Q: What does DFT (PBEsol) give for Al3NP2 in I-4m2?
A: The calculated minimum direct band gap is 0.764 eV.

Task: estimate the HSE03 result for cubic barium metatitanate (+3% uniaxial deformation along [111]).
Answer: calculated minimum direct band gap 2.877 eV
As measured, unstrained BaTiO3 (Pm-3m) has a band gap of 3.41 eV (thermal gap from high-temperature equilibrium conductivity (above 600 C), conductivity minimum vs PO2).